{"compound": "surface reaction CH3C(C)C(C)CH2(ads) + O(ads) → CH3C(C)C(C)CH(ads) + OH(ads) on Ru(10-11)", "method": "optB88-vdW//rev-vdW-DF2", "remark": "not checked against measurements", "reaction energy with each species adsorbed separately [eV]": 0.69}
{"compound": "surface reaction CH3C(O)O(ads) + O(ads) → CH2C(O)O(ads) + OH(ads) on Rh(211)", "method": "RPBE//rev-vdW-DF2", "remark": "not checked against measurements", "reaction energy with each species adsorbed separately [eV]": 0.78}